{"compound": "Cu2InAlSe2S2", "space_group": "P1", "method": "Boltzmann equation in r2SCAN+rVV10", "proportion of κL due to wave-like phonon tunnelling at 300 K (Boltzmann equation, r2SCAN) [%]": 1.56, "r2SCAN Boltzmann-transport lattice thermal conductivity anisotropy (highest/lowest direction) at 300 K": 1.07, "lattice contribution to the thermal conductivity along the least conducting axis at 300 K, calculated by solving the BTE with the r²SCAN functional [W/m-K]": 5.22, "mean phonon Γ/ω at 300 K (r2SCAN BTE) [%]": 2.61, "lattice thermal conductivity (κxx + κyy + κzz)/3 at 300 K (r2SCAN, BTE) [W/m-K]": 5.38}